First-principles data

| Formula | Case | Theory | Remark | Result |
|---|---|---|---|---|
| rock-salt magnesium monoxide | Li dopant on a Mg site adjacent to an O vacancy defect, charge +1, atom: Mg with 5 O at 1.96 to 2.07 Å, 2.3 Å from the defect | PBEsol ΔSCF on r2SCAN geometries | such values missed their lab check, which had only other elements; the frozen core may make Mg's shifts 10 to 20% too large | Mg 2p BE shift vs. pristine crystal 0.69 eV |
| antiferrodistortive strontium titanium oxide | Al dopant on a Ti site adjacent to a Mg dopant on a Ti site, charge -1, atom: Mg with 5 O at 1.97 to 2.02 Å, part of the defect | PBEsol ΔSCF on r2SCAN geometries | such values missed their lab check, which had only other elements; the frozen core may make Mg's shifts 10 to 20% too large | ΔE_B(Mg 2p) relative to Mg_Ti (q = -2) 0.45 eV |